First-principles data

formula, space group, system, theory, remark, result
diamond cubic Si, Fd-3m, "Pt on Si's site, charge -1, spin 1/2, about C1 symmetry, nucleus: Si with 1 Pt at 2.34 Å and 3 Si at 2.34 to 2.38 Å, 2.34 Å from the atom with the most spin", PBEsol on HSE06 geometries, not the lowest state that a search found; the ground state is unsure, site spin magnetisation (Voronoi-cell integration) 0.113 electrons
dissociative electron capture by gaseous SOF₂ to give SOF + F⁻, -, -, r2SCAN-D4//ωB97X-D3(BJ), not checked against measurements, thermochemical onset at 0 K 0.68 eV
"cadmium-doped HfO₂ in the polar Pca2_1 phase, Cd on 6.25% of cation sites with compensating V_O on 3.12% of O sites", -, "zero external stress, random alloy modelled by one Hf₃₀Cd₂O₆₂ SQS", LDA, -, "direction-averaged clamped-strain static permittivity 20.7; εa at fixed strain (static, long axis) 19.0; ε22(0), electronic plus ionic, at fixed strain 21.9; static relative permittivity εr along the polar c-axis at constant strain 21.3"
gas-phase reaction HfCl3(SH) → HfCl3 + SH, -, -, a collision-limit estimate on r2SCAN-D4//PBE0-D3(BJ), not checked against measurements, log10 of the upper-bound first-order rate constant (s⁻¹) in the high-pressure limit at 200 °C -25.4; log10 of the upper-bound first-order rate constant (s⁻¹) in the high-pressure limit at 300 °C -18.1; log10 of the upper-bound first-order rate constant (s⁻¹) in the high-pressure limit at 400 °C -12.9